Computed values

tetragonal hafnia, Ta$_{\mathrm{i}}$
functional: G0W0@r²SCAN + r²SCAN relaxation energies
remark: a lower state may be missing; spin-orbit coupling matters here, and is left out; less sure for a partly filled d or f shell; the host's gap may be too narrow; not converged with the cell's size; not checked against measurements
transition level above valence band (+3/+1): 4.17 eV